DFT results

C at the Σ3 (112)[1-10] coherent twin boundary in bcc Mo, interstitial segregant, 2.74 atoms/nm² of boundary by r2SCAN meta-GGA → shortest C-Mo contact 2.05 angstrom, carbon solute charge by Bader partitioning -1.57 e, solute-induced expansion normal to the boundary (relative to the clean boundary) 0.14 angstrom